Calculated properties

When orthorhombic AgMg5Sc6 [Cmmm] is calculated with r2SCAN, the hyperbolic bandwidth is 0.00 eV and the average interband dielectric loss factor ε″ over the 800–2500 nm band is 24. When orthorhombic TaMnS4 [Pmn21] is calculated with r2SCAN+rVV10, the stiffness coefficient c11 is 154 GPa, the stiffness coefficient c12 is 21.1 GPa, the stiffness coefficient c13 is 11.7 GPa, the stiffness coefficient c22 is 140 GPa, the stiffness coefficient c23 is 12.5 GPa and the stiffness coefficient c33 is 42.3 GPa. We ran r2SCAN+rVV10 on monoclinic LaKRb2Cl6 [P21/c] and found that its d_NN(La–Cl) is 2.78 Å, its d_NN(K–Cl) is 3.03 Å and its d_NN(Rb–Cl) is 3.24 Å. When triclinic NiAgLi2Cl6 [P1] is calculated with r2SCAN+U shifted to the HSE06 gap, the refractive index at 589 nm in a direction 63° from the a axis is 1.82, the RI at 589 nm (47° from the c axis) is 2.75 and the refractive index for 589 nm light polarised at an angle of 29° to the b-axis is 2.80. We ran HSE06 on rhombohedral CrHgBr3 [R-3] and found that its calculated E_gap is 0.80 eV. When orthorhombic Ga3IrScY2Ge2 [Amm2] is calculated with r2SCAN, the imaginary part of the dielectric constant due to interband transitions at 0.5 eV is 23, the imaginary part of the dielectric constant due to interband transitions at 0.75 eV is 7.5, the imaginary part of the dielectric constant due to interband transitions at 1 eV is 6.8, the imaginary part of the dielectric constant due to interband transitions at 1.25 eV is 13, the imaginary part of the dielectric constant due to interband transitions at 1.5 eV is 18 and the imaginary part of the dielectric constant due to interband transitions at 2 eV is 23. We ran r2SCAN+rVV10 on orthorhombic PdSr3 [Cmcm] and found that its incompressibility is 20 GPa. When orthorhombic AlNiCa [Pbcm] is calculated with r2SCAN, the real relative permittivity (n² − k²) at 633 nm is -4.9 and the imaginary permittivity ε″ at 633 nm is 16. We ran r2SCAN+rVV10 on monoclinic ULi3Te4 [P2/c] and found that its VB1–VB2 splitting in the spin channel of the VBM is 0.00 eV. When Ge3Si2O(PO4)6 [P-31c] is calculated with r2SCAN, the electron effective mass m* is 0.68 mₑ. When monoclinic WTlNaS4 [P21/m] is calculated with r2SCAN+rVV10 shifted to the HSE06 gap, the static refractive index n(0) is 2.46, the electronic contribution to the dielectric constant is 6.06, the index of refraction at 589 nm is 2.70, the zero-frequency electronic birefringence Δn(0) is 0.092, the birefringence (λ = 589 nm) is 0.135 and the direct absorption edge (α = 1 μm⁻¹) is 2.90 eV. When monoclinic CeLa2K3O6 [C2/m] is calculated with r2SCAN+U shifted to the HSE06 gap, the static refractive index n(0) is 1.82, the electronic contribution to the dielectric constant is 3.33, the index of refraction at 589 nm is 1.86, the zero-frequency electronic birefringence Δn(0) is 0.091, the birefringence (λ = 589 nm) is 0.099 and the direct absorption edge (α = 1 μm⁻¹) is 3.10 eV. When Ba2Ag3AuBi4 [P-4m2] is calculated with r2SCAN+rVV10, the V_zz at the Ba nucleus is 1.17 ×10²¹ V/m², the η of the EFG at Ba is 0.23, the magnitude of C_Q(Ba) is 6.69 MHz and the highest ν_NQR(Ba) is 3.37 MHz. When Hf3Pt3As4 [I-43d] is calculated with r2SCAN, the stiffness coefficient c11 is 241 GPa, the stiffness coefficient c12 is 119 GPa and the stiffness coefficient c44 is 33.2 GPa. When monoclinic CrAgF4 [P21/c] is calculated with r2SCAN+U, the enthalpy of formation is -2.43 eV per atom. We ran HSE06 on trigonal SnAgTlF6 [P312] and found that its calculated E_gap is 4.64 eV. When cubic Zn2RhNi [Fm-3m] is calculated with r2SCAN, the mean atomic volume is 12.5 Å3/atom. We ran r2SCAN on cubic IrFeNpU [F-43m] and found that its average atomic basin volume of uranium from Bader analysis is 17.5 Å^3, its average atomic basin volume of neptunium from Bader analysis is 18.3 Å^3, its average atomic basin volume of iron from Bader analysis is 12.1 Å^3 and its average atomic basin volume of iridium from Bader analysis is 19.7 Å^3. We ran r2SCAN on orthorhombic MnWP [Pnma] and found that its (ρλ)_max (worst transport axis) is 29.7 ×10⁻¹⁶ Ω m². We ran r2SCAN+rVV10 on orthorhombic NpCuCsSe3 [Cmcm] and found that its formation energy relative to the convex hull is 0.0 meV/atom, its energy of cohesion is 4.38 eV per atom, its ρ_calc is 6.45 g/cm³ and its ΔH_f (incl. SOC) is -1.382 eV per atom. We ran r2SCAN+rVV10 on monoclinic PaAgCsSe4 [P21/m] and found that its enthalpy of formation is -1.15 eV per atom. We ran r2SCAN on hexagonal Zr3C2P [P63/mmc] and found that its imaginary part of the dielectric constant due to interband transitions at 3 eV is 11 and its imaginary part of the dielectric constant due to interband transitions at 5 eV is 8.6. We ran r2SCAN on orthorhombic AlNi2Sc6 [Immm] and found that its imaginary part of the dielectric constant due to interband transitions at 0.5 eV is 62, its imaginary part of the dielectric constant due to interband transitions at 0.75 eV is 44, its imaginary part of the dielectric constant due to interband transitions at 1 eV is 43, its imaginary part of the dielectric constant due to interband transitions at 1.25 eV is 36, its imaginary part of the dielectric constant due to interband transitions at 1.5 eV is 28 and its imaginary part of the dielectric constant due to interband transitions at 2 eV is 18. When rhombohedral Pt7Ni2La2Ca [R-3m] is calculated with r2SCAN, the average atomic basin volume of calcium from Bader analysis is 13.4 Å^3, the average atomic basin volume of lanthanum from Bader analysis is 19.6 Å^3, the average atomic basin volume of nickel from Bader analysis is 12.5 Å^3 and the average atomic basin volume of platinum from Bader analysis is 20.2 Å^3.